Computed values

compound	symmetry	case	method	remark	result
Co3 Ir1 Nb2	P6_3/mmc	-	DFT (r2SCAN)	doubtful: a missing or small moment may come from starting with too little spin, or none	D(E) averaged from about 0.4 eV below to about 0.4 eV above EF 1.243 states/eV per atom
Bi1 Pd1 S1	P2_13	neutral Pd_S, 24-atom cell, chemical potentials of the pure elements	rMS-RPBEl	doubtful: it includes the strain energy of another functional's geometry	formation enthalpy 0.98 eV
Bi1 La4 Sb3	I4/mmm	Si_Sb (site 2 of 2), site fraction 1/12	vdW-DF3-opt1	-	D(E) averaged from about 0.4 eV below to about 0.4 eV above EF 0.381 states/eV per atom
S1 Sc3 Se2	Immm	(100)-oriented surface, film 3.7 angstroms in thickness	hybrid DFT (HSE06)	-	D(E) averaged from about 0.2 eV below to about 0.2 eV above EF 0.433 states/eV per atom
Pd1 Pt6	C2/m	-	DFT (PBEsol)	-	average distance from Pt to its 12 nearest neighbors 2.764 angstrom
Cs2 F4 Pd1	P4/mmm	-	DFT (r2SCAN)	-	theoretical maximum gap around the Fermi energy 2.232 eV; theoretical ε(lowest unoccupied) − ε(highest occupied) 2.232 eV
C2 Hf1 Si1	P6_3mc	B_Si (site 2 of 2), site fraction 1/12	hybrid DFT (HSE06)	doubtful: it includes the strain energy of another functional's geometry	substitution energy 3.75 eV
As2 Cu2 La1 Sr1	P-3m1	-	DFT (PBEsol)	-	lowest q = 0 optical phonon frequency ν_opt (minus sign if imaginary) 90.42 cm⁻¹
C1 Ce1 Cr2 Si2	P4/mmm	-	v2-sregTM	-	D(E) averaged from about 0.4 eV below to about 0.4 eV above EF 1.152 states/eV per atom
As1 Cs4 I1	R-3m	-	DFT (PBEsol)	-	D(E) averaged from about 0.4 eV below to about 0.4 eV above EF 0.593 states/eV per atom
TaNb3N4	Amm2	neutral N vacancy (next to 4 Nb and 2 Ta), 24-atom cell, from the pure elements	TM	doubtful: it includes the strain energy of another functional's geometry	formation enthalpy 4.72 eV
CaMg4Au2	P42/mnm	(001) surface, 8.9 Å film	hybrid DFT (HSE06)	-	work function 3.55 eV